Simulation summary

- Cd2Ge2AsP3 (C2, no. 5): Boltzmann equation in r2SCAN share of the lattice thermal conductivity that is tunnelling between modes at 300 K by the Boltzmann equation in r2SCAN 0.51 %, ratio of the best direction's lattice thermal conductivity to the worst's at 300 K by the Boltzmann equation in r2SCAN 1.14, lattice thermal conductivity in its worst direction at 300 K by the Boltzmann equation in r2SCAN 9.90 W/(m K), mean width of the phonons, as a share of their frequency, at 300 K by the Boltzmann equation in r2SCAN 0.84 %, mean lattice thermal conductivity in r2SCAN at 300 K 10.5 W/(m K)